{"formula": "VRhSb", "sg": "F-43m", "xc": "r2SCAN", "shear modulus [GPa]": 45.9, "Young's modulus E [GPa]": 124, "Poisson's ratio σ": 0.36, "crystal density [g/cm3]": 8.20, "bulk modulus [GPa]": 144, "universal anisotropy factor AU": 0.00}
{"formula": "intermetallic BaZn₂", "sg": "C2/c", "xc": "r2SCAN", "shear modulus [GPa]": 9.1, "Young's modulus E [GPa]": 25.0, "Poisson's ratio σ": 0.37, "crystal density [g/cm3]": 5.76, "bulk modulus [GPa]": 31.0, "universal anisotropy factor AU": 1.3}
{"formula": "Ba₂SnSbO₆", "sg": "Fm3̄m", "xc": "r2SCAN", "shear modulus [GPa]": 87.6, "Young's modulus E [GPa]": 219, "Poisson's ratio σ": 0.25, "crystal density [g/cm3]": 6.90, "bulk modulus [GPa]": 147, "universal anisotropy factor AU": 0.01}
{"formula": "intermetallic Y₆IrBi₂", "sg": "P6̄2m", "xc": "r²SCAN+rVV10", "shear modulus [GPa]": 29.4, "Young's modulus E [GPa]": 76.9, "Poisson's ratio σ": 0.31, "crystal density [g/cm3]": 7.55, "bulk modulus [GPa]": 67.2, "universal anisotropy factor AU": 0.95}
{"formula": "Pb₃Mn₅V₂O₁₆ (lead manganese vanadium oxide)", "sg": "P3̄m1", "xc": "r²SCAN+U", "shear modulus [GPa]": 46.1, "Young's modulus E [GPa]": 123, "Poisson's ratio σ": 0.34, "crystal density [g/cm3]": 6.43, "bulk modulus [GPa]": 125, "universal anisotropy factor AU": 0.49}
{"formula": "intermetallic Zr₄FeZn", "sg": "P4/mcc", "xc": "r2SCAN", "shear modulus [GPa]": 23.4, "Young's modulus E [GPa]": 65.2, "Poisson's ratio σ": 0.39, "crystal density [g/cm3]": 6.86, "bulk modulus [GPa]": 99.1, "universal anisotropy factor AU": 0.29}
{"formula": "intermetallic Pd₂SnBi", "sg": "Pmmn", "xc": "r2SCAN", "shear modulus [GPa]": 25.3, "Young's modulus E [GPa]": 70.3, "Poisson's ratio σ": 0.39, "crystal density [g/cm3]": 10.5, "bulk modulus [GPa]": 106, "universal anisotropy factor AU": 1.8}
{"formula": "intermetallic TiCo₃Zn₂", "sg": "Cmmm", "xc": "r2SCAN", "shear modulus [GPa]": 90.7, "Young's modulus E [GPa]": 226, "Poisson's ratio σ": 0.24, "crystal density [g/cm3]": 8.09, "bulk modulus [GPa]": 147, "universal anisotropy factor AU": 0.71}
{"formula": "Ti₃Se₄ (titanium selenide)", "sg": "P6₃/m", "xc": "r2SCAN", "shear modulus [GPa]": 41.2, "Young's modulus E [GPa]": 99.3, "Poisson's ratio σ": 0.21, "crystal density [g/cm3]": 5.00, "bulk modulus [GPa]": 56.4, "universal anisotropy factor AU": 0.26}
{"formula": "Ti4InAlN2", "sg": "P-6m2", "xc": "r2SCAN", "shear modulus [GPa]": 113, "Young's modulus E [GPa]": 275, "Poisson's ratio σ": 0.21, "crystal density [g/cm3]": 5.48, "bulk modulus [GPa]": 160, "universal anisotropy factor AU": 0.05}
{"formula": "AgMn3Cr8S16", "sg": "R3m", "xc": "r2SCAN", "shear modulus [GPa]": 29.5, "Young's modulus E [GPa]": 79.9, "Poisson's ratio σ": 0.35, "crystal density [g/cm3]": 3.84, "bulk modulus [GPa]": 90.1, "universal anisotropy factor AU": 0.15}
{"formula": "ScTiMo₂C₃ (scandium titanium molybdenum carbide)", "sg": "Cm", "xc": "r2SCAN", "shear modulus [GPa]": 115, "Young's modulus E [GPa]": 288, "Poisson's ratio σ": 0.25, "crystal density [g/cm3]": 6.25, "bulk modulus [GPa]": 192, "universal anisotropy factor AU": 0.20}
{"formula": "Sr₂Cu₄AlGe₃ (strontium copper aluminum germanide)", "sg": "P4̄m2", "xc": "r2SCAN", "shear modulus [GPa]": 45.4, "Young's modulus E [GPa]": 114, "Poisson's ratio σ": 0.26, "crystal density [g/cm3]": 6.10, "bulk modulus [GPa]": 78.7, "universal anisotropy factor AU": 0.40}
{"formula": "Ba₂Zr₇O₁₆ (barium zirconium oxide)", "sg": "R3̄", "xc": "r2SCAN", "shear modulus [GPa]": 86.3, "Young's modulus E [GPa]": 224, "Poisson's ratio σ": 0.30, "crystal density [g/cm3]": 5.89, "bulk modulus [GPa]": 186, "universal anisotropy factor AU": 0.19}
{"formula": "intermetallic HfZrSn", "sg": "P6̄2m", "xc": "r2SCAN", "shear modulus [GPa]": 57.7, "Young's modulus E [GPa]": 149, "Poisson's ratio σ": 0.29, "crystal density [g/cm3]": 9.52, "bulk modulus [GPa]": 117, "universal anisotropy factor AU": 0.35}
{"formula": "C₁₈H₃₂Cl₂CoN₁₂O₄", "sg": "P1̄", "xc": "r²SCAN+rVV10", "shear modulus [GPa]": 5.3, "Young's modulus E [GPa]": 14.2, "Poisson's ratio σ": 0.33, "crystal density [g/cm3]": 1.52, "bulk modulus [GPa]": 12.9, "universal anisotropy factor AU": 1.6}
{"formula": "Ba2Pd3ZnGe4", "sg": "P-4m2", "xc": "r2SCAN", "shear modulus [GPa]": 31.3, "Young's modulus E [GPa]": 83.0, "Poisson's ratio σ": 0.32, "crystal density [g/cm3]": 7.45, "bulk modulus [GPa]": 78.2, "universal anisotropy factor AU": 0.55}
{"formula": "Sc12Co5Ga", "sg": "Immm", "xc": "r2SCAN", "shear modulus [GPa]": 39.5, "Young's modulus E [GPa]": 101, "Poisson's ratio σ": 0.28, "crystal density [g/cm3]": 4.38, "bulk modulus [GPa]": 74.8, "universal anisotropy factor AU": 0.03}
{"formula": "intermetallic NdPtIn", "sg": "P6̄2m", "xc": "r2SCAN", "shear modulus [GPa]": 33.9, "Young's modulus E [GPa]": 91.5, "Poisson's ratio σ": 0.35, "crystal density [g/cm3]": 10.9, "bulk modulus [GPa]": 102, "universal anisotropy factor AU": 0.66}
{"formula": "intermetallic Ba₃LaAl₈", "sg": "R3m", "xc": "r2SCAN", "shear modulus [GPa]": 37.1, "Young's modulus E [GPa]": 89.3, "Poisson's ratio σ": 0.20, "crystal density [g/cm3]": 4.30, "bulk modulus [GPa]": 50.0, "universal anisotropy factor AU": 0.00}
{"formula": "Ti₃Mn₃Ge₂Si", "sg": "P6̄2m", "xc": "r2SCAN", "shear modulus [GPa]": 83.5, "Young's modulus E [GPa]": 203, "Poisson's ratio σ": 0.22, "crystal density [g/cm3]": 5.99, "bulk modulus [GPa]": 120, "universal anisotropy factor AU": 0.31}
{"formula": "intermetallic ScMgZn₄", "sg": "P6/mmm", "xc": "r2SCAN", "shear modulus [GPa]": 45.3, "Young's modulus E [GPa]": 112, "Poisson's ratio σ": 0.24, "crystal density [g/cm3]": 5.45, "bulk modulus [GPa]": 70.2, "universal anisotropy factor AU": 0.58}
{"formula": "intermetallic Sc₄NiGa₁₂", "sg": "Im3̄m", "xc": "r2SCAN", "shear modulus [GPa]": 56.7, "Young's modulus E [GPa]": 142, "Poisson's ratio σ": 0.25, "crystal density [g/cm3]": 6.35, "bulk modulus [GPa]": 93.8, "universal anisotropy factor AU": 0.01}
{"formula": "Al₂AsP", "sg": "P4̄m2", "xc": "r2SCAN", "shear modulus [GPa]": 48.2, "Young's modulus E [GPa]": 121, "Poisson's ratio σ": 0.26, "crystal density [g/cm3]": 3.06, "bulk modulus [GPa]": 82.9, "universal anisotropy factor AU": 0.52}